Computed values

compound, space group, system, method, result
TaNbAsP, Imm2, "(010) surface, 5.1 Å film", PBE, nearest-neighbor distance averaged over all atoms 2.520 Å; height difference between the highest and lowest nuclei in the film 3.416 Å; smallest interatomic separation 2.463 Å
CdSnSb2, R3m, -, r2SCAN, calculated energy gap 0.00 eV
MoW3Si8, "Cmmm, no. 65", "neutral W vacancy (site 2 of 2), 36-atom simulation cell", PBE, DOS within ~0.4 eV of EF 0.136 states/eV per atom
Mo2TiS4, "C2/m, no. 12", "(0 1 0) surface, 6.3-Å-thick slab", r2SCAN, surface energy per unit area 1.04 J/m2